According to PW91, 2H-CuScO2 has a me* of 1.01 mₑ. According to GLLB-SC, Ca2Mg2As2IBr [Pmm2] (1 + 1 superlattice) has a me* of 0.26 mₑ. At the GGA-PBE level, Mg3AsP [P-42m, #111] (SL with (m, n) = (2, 2)) shows a me* of 0.12 mₑ. At the GGA-PBEsol level, Al4SbAs3 [P3m1] shows a me* of 0.14 mₑ. According to GGA-PBEsol, SrSeS [Cmme, #67] (SL with (m, n) = (2, 2)) has a me* of 0.73 mₑ. According to GGA-PBE, InGaAl2As3Sb [P21] (2 + 2 superlattice) has a me* of 0.07 mₑ. At the PBE+D3(BJ) level, CaMgCd2Cl8 [P2/m, #10] (SL with (m, n) = (1, 1)) shows a me* of 0.46 mₑ. According to GGA-PBEsol, hexagonal Y2O3 [P-3m1, #164] has a me* of 0.78 mₑ.